DFT results

the reaction Rh(hfac)* → Rh(CF3C(O)CC(CF3)O)* + H* on Rh(211) (hfac: hexafluoroacetylacetonate) was studied in rev-vdW-DF2, where its transition-state C–H bond length for the bond being broken equals 1.67 Å, its absolute value of the transition-state imaginary frequency, frozen slab equals 831 1/cm, its net Bader charge of the adsorbate at the transition state equals -0.83 e and its zero-point energy correction to the forward activation energy equals -0.20 eV.

Within HSE06 (partly with r2SCAN force constants) + T-matrix and Boltzmann transport, a carbon atom occupying a gallium lattice site (CGa) in cubic GaAs (charge +1, no free-carrier scattering, 1e20 defects/cm³) (remark: the same calculation in r2SCAN missed its lab check on dopants that give free carriers) is found to have a phonon thermal conductivity at room temperature with the defect's mass mismatch but unchanged force constants of 38.2 W m-1 K-1.

the gas-phase reaction [ZnMe(OAc)]2 → 2 ZnMe(OAc) was studied in a collision-limit estimate on CCSD(T)//PBE0-D3(BJ) (remark: not checked against measurements), where its upper bound on log10(k∞/s⁻¹) at 200 °C equals 8.7, its upper bound on log10(k∞/s⁻¹) at 300 °C equals 10.5 and its upper bound on log10(k∞/s⁻¹) at 400 °C equals 11.7.

the gas-phase protolysis Si(CH3)3(N(CH3)2) + HCOOH → Si(CH3)3(OCHO) + HN(CH3)2 was studied in CCSD(T)//ωB97X-D3(BJ), where its enthalpy change of the reaction at 298 K equals -49.6 kJ mol⁻¹.